Crystal & Space group & System & Functional & Mean atomic volume [Å^3/atom] \\
\hline
Sn₂Pb₂SSeTe₂ & R3̄m & 4 + 4 superlattice & r²SCAN & 30.1 \\
Cs2BaSrSb2 & Pccm & 1 + 1 superlattice & PET-OMAD-S (machine-learned potential) & 48.4 \\